Computed values

Compound; Symmetry; Theory; DOS within ~0.2 eV of EF [states/eV per atom]; ⟨vF⟩ [10⁵ m/s]
ZrAg3; Pm-3m; DFT-LDA; 1.437; 2.611